compound & system & functional & remark & ¹⁷O C_Q [MHz] \\
\hline
low-density amorphous InGaZnO$_4$ (5.24 g/cm³) & O atom (bonded to 1 In, 1 Ga and 1 Zn; 2.42 Å from the defect) at an O vacancy (charge +2; the missing O was bonded to 1 In, 1 Ga and 1 Zn; nearest metals In at 2.3 Å, Zn at 2.4 Å, Ga at 2.8 Å, In at 3.1 Å and Ga at 3.4 Å) & HSE06 on r2SCAN geometries & such values missed their lab check; a learned potential made the glass & 5.44 \\
amorphous In-Ga-Zn-O (In:Ga:Zn = 4:1:1) & O atom (bonded to 3 In and 1 Zn; 2.88 Å from the defect) at interstitial H (charge +1; as a hydroxyl; nearest metals Zn at 2.2 Å, Zn at 2.3 Å, In at 2.7 Å, In at 2.7 Å and In at 2.8 Å) & HSE06 on r2SCAN geometries & such values missed their lab check; a learned potential made the glass; includes a lasting rearrangement of the glass; the sign means little, as η is near 1 & 2.06 \\